Computed values

Calculations on tetragonal intermetallic NiFe (P4₂/mmc, No. 131) (started as Pmmm) with r2SCAN+rVV10 yield a magnetization M of 1.8 μ_B/atom. Experiment gives Fe0.5Ni0.5 (alloy, Fm-3m) a saturation moment per atom of 1.56 μB (single crystal, 300 K, disordered, volume magnetization).
Calculations on r-BN with HSE06+BSE yield a binding energy E_b of the lowest-energy direct exciton of 0.858 eV, a lowest bright exciton energy of 5.174 eV and a 589 nm refractive index with excitonic contributions included of 2.200. As measured, BN (hBN, P63/mmc) has an exciton binding energy of 149 meV (single crystal, optical absorption and cathodoluminescence). As measured, BN (phase not stated) has a refractive index of 2.0727 (at 1.22364e+06 nm, at 245 GHz).
With PBEsol, we obtain for monoclinic cadmium niobium oxide (CdNb₂O₆) (C2/m, No. 12) a median optical transition energy of 7.091 eV.
Calculations on monoclinic ordered Sr₂CaSn₀.₅Ge₀.₅S₄ (C2/m, No. 12) with r²SCAN yield a ρ of 3.599 g/cm^3, an average nearest-neighbor distance ⟨d_NN⟩ of 2.901 Å, a lattice parameter a of 14.35 Å, a cell parameter along the b axis of 8.310 Å, a lattice constant c of 8.304 Å and an angle between the a and c axes of the conventional cell of 125.0 deg.